DFT results

AgBF5 [P4/n, No. 85] / DFT-r2SCAN / ΔE_f: -2.31 eV atom⁻¹
BaNPd [P4_2/mmc, No. 131], Cl_{N} defect, 1-in-8 replacement / DFT-r2SCAN / unit cell dimension c: 8.219 Å / ⟨d_NN⟩ (dopant site, 2-fold coordination): 2.240 Å / relative change in mean atomic volume: 4.603 %
lithium hydroxide [P4/nmm, No. 129], neutral Li_{i} defect, vs. pure elements, 48 atoms/cell / r²SCAN+D4 (remark: doubtful: it includes the strain energy of another functional's geometry) / ΔE_f: 0.98 eV
Br2Cs2I4Ta [C2/m, No. 12], K_{Cs} defect, 1-in-8 replacement / DFT-HSE06 / energy of substitution: 0.40 eV
SiSn5 [Cmc2_1, No. 36] / DFT-r2SCAN / bulk modulus: 41 GPa
Al4LaSc5 [P4/mmm, No. 123], (110) facet, 9.5 Å thin film / rev-vdW-DF2 / DOS within ~0.2 eV of E_F: 0.913 states/eV per atom
IrRhSr6 [Amm2, No. 38], neutral Vac_{Sr} defect (site 3 of 4), supercell size: 24 atoms / DFT-HSE06 / DOS within ~0.4 eV of E_F: 0.496 states/eV per atom
K2PtSeTe [C2/m, No. 12] / PET-OMAD-S (machine-learned potential) / ΔE_f: -0.81 eV atom⁻¹
CsF2Tl [C2/m, No. 12], (001) facet, 10.8 Å thin film / HSE12s / calculated minimum direct band gap: 4.856 eV
Ir4MgSc5 [P4/mmm, No. 123], (110) facet, 6.6 Å thin film / TM (remark: doubtful: it includes the strain energy of another functional's geometry) / surface energy σ: 1.91 J m⁻²
Cl6InTiTl2 [R-3, No. 148], S_{Cl} defect, 1-in-18 replacement / DFT-HSE06 / calculated E_gap (HOMO-LUMO): 2.218 eV / cell spin magnetic moment: 2 Bohr magnetons / maximum atom-resolved spin moment: 0.872 Bohr magnetons
AuPSr [Immm, No. 71] / DFT-r2SCAN / cell volume per atom: 23.2 Å³ per atom
Hf3O8V [C2/m, No. 12], neutral Va_{O} defect (site 1 of 3), vs. pure elements, 36 atoms/cell / DFT-PBEsol / ΔE_f: 5.15 eV
AuGa5Ti6 [Immm, No. 71], (001) facet, 11.8 Å thin film / DFT (LDA) / calculated bandgap: 0.00 eV
TiV2, (10-10) film, about 13 Å thick, with Zn for the outermost V / DFT-r2SCAN / DOS within ~0.2 eV of E_F: 1.474 states/eV per atom
Pd2TaZn [P4/mmm, No. 123], (110) facet, 8.0 Å thin film / mBEEF / DOS within ~0.2 eV of E_F: 0.653 states/eV per atom
NbPtRhRu [Pmmm, No. 47], neutral Vac_{Rh} defect, supercell size: 32 atoms / DFT (LDA) / DOS within ~0.4 eV of E_F: 0.693 states/eV per atom
AgBa4Zn [P4/mmm, No. 123] / DFT (LDA) / DOS within ~0.4 eV of E_F: 0.950 states/eV per atom
Cu2Ga2ScY [P-3m1, No. 164], Zr_{Sc} defect, 1-in-6 replacement / optPBE-vdW (remark: doubtful: it includes the strain energy of another functional's geometry) / energy of substitution: 0.29 eV
Ag3Ga2 [R-3, No. 148] / PET-MAD-S 1.6 (machine-learned potential) / cell volume per atom: 17.8 Å³ per atom
CdS [R3m], neutral S vacancy (site 5 of 5), 40-atom cell, S-rich / DFT-PBEsol / ΔE_f: 2.88 eV
alpha-Ta2C [P-3m1], Ir substituting for Ta, 5.56% Ir / r²SCAN+SOC / DOS within ~0.4 eV of E_F: 0.309 states/eV per atom
HfN4NbTi2 [P4mm, No. 99] / rev-vdW-DF2 / DOS within ~0.4 eV of E_F: 0.413 states/eV per atom
TaMoS3Te [Pm] / HSE06+D3(BJ) / DOS within ~0.4 eV of E_F: 0.238 states/eV per atom
ordered W0.25Mo0.75Se1.5Te0.5 [Pmm2, No. 25], Br_{Te} defect, 1-in-4 replacement / rev-vdW-DF2 / calculated width of the largest electronic gap close to E_F: 0.656 eV / calculated E_gap (HOMO-LUMO): 0.000 eV
BaPd2PSb [I4/mmm], neutral Pd vacancy (next to 4 Sb), 30-atom cell / DFT-r2SCAN / DOS within ~0.4 eV of E_F: 0.403 states/eV per atom
CaNiSi2 [P6_3/mmc, No. 194], (11-20) facet, 5.8 Å thin film / r²SCAN+rVV10 (remark: doubtful) / DOS within ~0.2 eV of E_F: 0.587 states/eV per atom
MgZr2Rh [P4mm], (110) surface, 9.1 Å film / DFT-r2SCAN / electron work function: 3.89 eV
Nb4ZnSi [P4/mcc] / DFT-r2SCAN / DOS within ~0.4 eV of E_F: 0.669 states/eV per atom
BCo2Ni [C2, No. 5], N_{B} defect, 1-in-8 replacement / DFT-PBEsol / lattice parameter along the a axis: 11.79 Å / unit-cell parameter b: 4.131 Å / unit cell dimension c: 8.422 Å / ⟨d_NN⟩ (dopant site, 9-fold coordination): 2.197 Å / relative change in mean atomic volume: 0.274 %
ScNiSi3 [Cmmm], neutral Si vacancy (site 3 of 3), 50-atom cell, from the pure elements / DFT-PBEsol / ΔE_f: 2.42 eV
Cs4O4Ru [I4/m, No. 87], (100) facet, 4.3 Å thin film / DFT-PBEsol (remark: not the ground state) / electron affinity (EA): 1.32 eV